Simulation summary

| compound | space group | method | result |
|---|---|---|---|
| C₄H₉FNO₃P | P2₁2₁2₁, no. 19 | r²SCAN with spin–orbit coupling | spin splitting ΔE_VB 0.00 meV; magnitude of the conduction-band spin splitting 0.00 meV |
| Li₃Ho₂YTe₆ | C2/m, no. 12 | r²SCAN+rVV10 | formation enthalpy -1.5 eV per atom |
| ScZr₄N₅ | I4/m, no. 87 | r2SCAN | unscreened intraband plasma energy 7.21 eV; smallest eigenvalue of the unscreened plasma frequency tensor 6.84 eV; lowest-energy plasmon 2.91 eV; optical transparency window width ΔE above the plasmon 0.29 eV; localized surface plasmon resonance quality factor −ε_1/ε_2 at 633 nm 7.4; absorptance averaged over the solar spectrum in the opaque limit 16 % |
| Zr₂As₅ | Cmcm, no. 63 | r²SCAN+rVV10 | wavelength of the reflectance dip 720 nm; reflectance at the dip 50 % |